DFT results

According to PET-OMat-S (machine-learned potential), HfZr2NbO8 in P-4m2 (remark: without LO-TO splitting) has a highest zone-center phonon of 673 cm⁻¹. According to SevenNet-l3i5 (machine-learned potential), SrCeNiO4 in I4mm (remark: without LO-TO splitting) has a highest zone-center phonon of 634 cm⁻¹. At the PBEsol+D3(BJ) level, KMgAs in P4/nmm (remark: without LO-TO splitting) shows a highest zone-center phonon of 317 cm⁻¹. At the PET-OMAD-S (machine-learned potential) level, ZrSi3C4 in P3m1 (remark: without LO-TO splitting) shows a highest zone-center phonon of 881 cm⁻¹.